With r2SCAN, we obtain for Zn2NCl in Pna21 a spontaneous polarisation of 4.3 μC/cm², a switching barrier upper bound of 0.5 meV/atom, a polar well depth upper bound of 0.5 meV/atom, an ideal switching field upper bound of 1.7 MV/cm and a non-polar reference's energy above the crystal of 0.5 meV/atom.

Calculations on AlCrV2O6 in R3 with r2SCAN+U yield a rms displacement along one axis at 0 K (Al) of 0.043 Å, a rms displacement along one axis at 0 K (Cr) of 0.036 Å, a rms displacement along one axis at 0 K (V) of 0.037 Å and a rms displacement along one axis at 0 K (O) of 0.051 Å.